[the mean of r2SCAN and BEEF-vdW] O on Ir(111) under +1.3% strain: O adsorption energy at 1/4 ML = -1.68 eV, O adsorption energy from 1/4 to 1/2 ML = -1.37 eV, O adsorption energy from 1/2 to 1 ML = -0.55 eV, change in work function at 1/4 ML = 0.16 eV, upright O vibration at 1/4 ML = 466 cm⁻¹, energy of swapping the top two layers under oxygen = 0.00 eV/atom
[r2SCAN (VASP, free layers: 2, k points: 12, layers: 4)] O adsorbed on the Al/Mo/Al(111) sandwich structure: O adsorption energy at 1/4 ML = -4.31 eV, O adsorption energy from 1/4 to 1/2 ML = -4.62 eV, O adsorption energy from 1/2 to 1 ML = -5.41 eV
[the mean of r2SCAN and BEEF-vdW] oxygen adsorbed on a Fe bilayer on W(110): O adsorption energy at 1/4 ML = -3.43 eV, energy of swapping the top two layers under oxygen = 0.00 eV/atom
[HSE06 (VASP, free layers: 3, k points: 16, layers: 7)] O on Al(111) under -2% strain: O adsorption energy at 1/4 ML = -4.32 eV, change in work function at 1/4 ML = -0.05 eV
[the mean of r2SCAN and BEEF-vdW] oxygen on a monolayer of Ni on Cu on Co(0001): O adsorption energy at 1/4 ML = -2.61 eV, O adsorption energy from 1/4 to 1/2 ML = -1.48 eV, energy of swapping the top two layers under oxygen = 0.29 eV/atom
[the mean of r2SCAN and BEEF-vdW] chemisorbed O on 1 ML Al/Pd(111): O adsorption energy at 1/4 ML = -4.55 eV, upright O vibration at 1/4 ML = 435 cm⁻¹, energy of swapping the top two layers under oxygen = 1.3 eV/atom
[the mean of r2SCAN and BEEF-vdW] oxygen on a monolayer of Ni on Cu(111) at +2% strain: O adsorption energy at 1/4 ML = -2.70 eV, energy of swapping the top two layers under oxygen = 0.36 eV/atom
[the mean of r2SCAN and BEEF-vdW] oxygen on Mo(110) at -2% strain: O adsorption energy at 1/4 ML = -4.22 eV, O adsorption energy from 1/4 to 1/2 ML = -3.86 eV, O adsorption energy from 1/2 to 1 ML = -3.30 eV, change in work function at 1/4 ML = 0.05 eV, energy of swapping the top two layers under oxygen = 0.00 eV/atom
[r2SCAN (VASP, free layers: 3, k points: 12, layers: 6, spin orbit: False)] chemisorbed oxygen on Ir/Os(0001) capped with one monolayer of Os (+4% strain): O adsorption energy at 1/4 ML = -3.31 eV, upright O vibration at 1/4 ML = 471 cm⁻¹
[r2SCAN (our DFT code, four layers)] chemisorbed oxygen on Ni/Co(0001) capped with one monolayer of Co (+2% strain): O adsorption energy at 1/4 ML = -3.03 eV, O adsorption energy from 1/4 to 1/2 ML = -1.93 eV
[HSE06 (VASP, free layers: 2, layers: 4)] O on Ir/Ir/Pd(111) (ε = +0.6%): O adsorption energy at 1/4 ML = -1.45 eV, change in work function at 1/4 ML = 0.63 eV
[the mean of r2SCAN and BEEF-vdW] oxygen on +3%-strained Zn_ML/Os(0001): O adsorption energy at 1/4 ML = -2.13 eV, upright O vibration at 1/4 ML = 380 cm⁻¹, energy of swapping the top two layers under oxygen = 1.0 eV/atom
[r2SCAN (our DFT code, free layers: 2, layers: 4)] O adsorbed on the Rh/Ru/Rh(111) sandwich structure: O adsorption energy at 1/4 ML = -1.90 eV, O adsorption energy from 1/4 to 1/2 ML = -1.36 eV
[the mean of r2SCAN and BEEF-vdW] chemisorbed oxygen on Y/Sc(0001) capped with one monolayer of Sc (+2% strain) (remark: a layer is far from its own lattice): O adsorption energy at 1/4 ML = -6.59 eV, O adsorption energy from 1/4 to 1/2 ML = -6.65 eV, energy of swapping the top two layers under oxygen = 0.22 eV/atom
[the mean of r2SCAN and BEEF-vdW] O adsorbed on the Hf/Ta/Hf(0001) sandwich structure: O adsorption energy at 1/4 ML = -6.42 eV, energy of swapping the top two layers under oxygen = 0.58 eV/atom
[the mean of r2SCAN and BEEF-vdW] oxygen on a monolayer of Cu on Pd(111): O adsorption energy at 1/4 ML = -1.81 eV, O adsorption energy from 1/4 to 1/2 ML = -0.96 eV, energy of swapping the top two layers under oxygen = 0.13 eV/atom
[the mean of r2SCAN and BEEF-vdW] O/Au(111) adsorption system: O adsorption energy at 1/4 ML = -0.05 eV, change in work function at 1/4 ML = 0.66 eV, upright O vibration at 1/4 ML = 366 cm⁻¹, energy of swapping the top two layers under oxygen = 0.00 eV/atom
[r2SCAN (VASP, free layers: 2, k points: 18, layers: 4)] oxygen adsorbed on a Pt bilayer on Pd(111): O adsorption energy at 1/4 ML = -1.13 eV
[HSE06 (VASP, free layers: 2, layers: 4)] O on Re(0001) under -2% strain: O adsorption energy at 1/4 ML = -3.44 eV, O adsorption energy from 1/4 to 1/2 ML = -3.30 eV, change in work function at 1/4 ML = 0.24 eV
[the mean of r2SCAN and BEEF-vdW] oxygen on -1.6%-strained Sc_ML/Zr(0001): O adsorption energy at 1/4 ML = -6.08 eV, energy of swapping the top two layers under oxygen = 0.48 eV/atom
[the mean of r2SCAN and BEEF-vdW] O on W(110) under +6% strain: O adsorption energy at 1/4 ML = -4.24 eV, upright O vibration at 1/4 ML = 459 cm⁻¹, energy of swapping the top two layers under oxygen = 0.00 eV/atom
[the mean of r2SCAN and BEEF-vdW] oxygen on a monolayer of Re on Tc on Re(0001) at +1.5% strain: O adsorption energy at 1/4 ML = -3.67 eV, upright O vibration at 1/4 ML = 527 cm⁻¹, energy of swapping the top two layers under oxygen = -0.21 eV/atom
[the mean of r2SCAN and BEEF-vdW] O on Th(111) under -3% strain: O adsorption energy at 1/4 ML = -5.23 eV, O adsorption energy from 1/4 to 1/2 ML = -5.18 eV, change in work function at 1/4 ML = 0.00 eV, upright O vibration at 1/4 ML = 337 cm⁻¹, energy of swapping the top two layers under oxygen = 0.00 eV/atom
[BEEF-vdW (VASP, free layers: 2, k points: 12, layers: 4)] oxygen on a monolayer of Re on Os on Pt(111) at +2% strain: O adsorption energy at 1/4 ML = -3.58 eV, change in work function at 1/4 ML = -0.04 eV
[r2SCAN (VASP, free layers: 2, k points: 12, layers: 4)] oxygen on Cu(111) at +5% strain: O adsorption energy at 1/4 ML = -1.95 eV, O adsorption energy from 1/4 to 1/2 ML = -0.78 eV
[r2SCAN (our DFT code, free layers: 2, k points: 12, layers: 4)] chemisorbed oxygen on Os/Re(0001) capped with one monolayer of Re (+1% strain): O adsorption energy at 1/4 ML = -3.85 eV
[r2SCAN (VASP, free layers: 3, k points: 12, layers: 7)] O on Zr(0001) under +1% strain: O adsorption energy at 1/4 ML = -6.33 eV
[r2SCAN (VASP, free layers: 2, k points: 12, layers: 4, spin orbit: False)] chemisorbed oxygen on Ru/Ir(111) capped with one monolayer of Ir (+2% strain): O adsorption energy at 1/4 ML = -1.82 eV, upright O vibration at 1/4 ML = 483 cm⁻¹
[r2SCAN (VASP)] oxygen on Co(0001) at +2% strain: O adsorption energy at 1/4 ML = -2.89 eV, O adsorption energy from 1/4 to 1/2 ML = -2.14 eV, O adsorption energy from 1/2 to 1 ML = -1.33 eV
[the mean of r2SCAN and BEEF-vdW] O on Fe(110) under +8% strain: O adsorption energy at 1/4 ML = -3.55 eV, O adsorption energy from 1/4 to 1/2 ML = -2.60 eV, O adsorption energy from 1/2 to 1 ML = -1.61 eV, change in work function at 1/4 ML = 0.60 eV, upright O vibration at 1/4 ML = 445 cm⁻¹, energy of swapping the top two layers under oxygen = 0.00 eV/atom
[r2SCAN (VASP, free layers: 2, k points: 12, layers: 4)] oxygen on a monolayer of Tc on Ir on Re(0001): O adsorption energy at 1/4 ML = -4.06 eV, change in work function at 1/4 ML = -0.07 eV
[the mean of r2SCAN and BEEF-vdW] chemisorbed oxygen on Rh/Re(0001) capped with one monolayer of Re (-1% strain): O adsorption energy at 1/4 ML = -3.50 eV, O adsorption energy from 1/4 to 1/2 ML = -3.29 eV, O adsorption energy from 1/2 to 1 ML = -3.01 eV, change in work function at 1/4 ML = -0.13 eV, upright O vibration at 1/4 ML = 531 cm⁻¹, energy of swapping the top two layers under oxygen = 0.31 eV/atom